Computed values

According to HSE06, the (110) surface plane of Ga3As2Sb (Cmc21) (8.1 Å film) has an EA of 3.57 eV.
At the PBEsol level, MnIr5 (Cmmm) (remark: without LO-TO splitting) shows an ω_max(Γ) of 237 cm^-1.
At the PBEsol+DMFT level, a substitutional Se impurity at the Sb site (Se_Sb) in LiMnSb (P4/nmm) (1 in 8) shows a largest persistent d-electron local moment in the paramagnet of 4.716 Bohr magnetons and a highest instantaneous on-site magnetic moment of the d electrons of 4.747 Bohr magnetons.
At the TASK level, a neutral S-on-Sn antisite (S_Sn) (site 2 of 2) in Ta2Sn2S7Se (P3m1) (48-atom cell) shows a density of states within about 0.4 eV of the Fermi energy of 0.278 states/eV per atom.
At the WC level, a (100)-oriented film of ZrAuCu (about 8 Å thick, with Ag for the outermost Au) shows a density of states within about 0.2 eV of the Fermi energy of 0.692 states/eV per atom.
At the vdW-DF3-opt2 level, the (11-20) surface of Zr2S3 (R-3) (12.3 Å film) shows a density of states within about 0.2 eV of the Fermi energy of 0.418 states/eV per atom.
At the PBEsol level, the (101) surface plane of Ru4PdSi5 (P4/mmm) (11.4 Å film) shows a surface energy σ of 2.50 J m-2.
At the HSE06 level, Mo substituting for Ti (3-fold site) in Hf4Ti4C5 (R3m) (6.25% Mo) (remark: doubtful: the average over energy may be far from the value at the Fermi level itself, and can even change the other way) shows a density of states within about 0.4 eV of the Fermi energy of 0.288 states/eV per atom.
At the PBEsol+DMFT level, V12Ga2NiPd (Fm-3) shows a largest persistent d-electron local moment in the paramagnet of 0.401 Bohr magnetons, a highest instantaneous on-site magnetic moment of the d electrons of 1.936 Bohr magnetons and a QP mass enhancement of 1.430.
At the HSE06+D3(BJ) level, a two-dimensional crystal of Ti2CF2 MXene (3 layers) shows a density of states within about 0.2 eV of the Fermi energy of 0.277 states/eV per atom.
According to HSE06, a substitutional H impurity at the O site (H_O) (6-fold site) in barium zirconate (BaZrO3) (I4/mcm) (1 in 24) (remark: doubtful: it includes the strain energy of another functional's geometry) has an energy of substitution of 5.89 eV.
At the r2SCAN+SOC level, the (100) surface plane of BaFeP (P4/nmm) (5.7 Å film) shows a net magnetization of 0.86 μ_B/atom.
According to BEEF-vdW, ZrWN2 (P-6) has a formation energy of -0.92 eV per atom.
At the r2SCAN+D3(BJ) level, a substitutional F impurity at the S site (F_S) (next to 3 Ta) in HfTaS2Te2 (P3m1) (1 in 8) shows an a of 3.653 Å, a cell length c of 12.79 Å and a volume change per atom of 0.027 %.
According to r2SCAN, SrAg2GeSi (I4mm) has a calculated bandgap of 0.00 eV.
According to r2SCAN, LaSiO3F (P-62m) (remark: doubtful) has a hole eff. mass (directional harmonic avg.) of 2.636 m_0.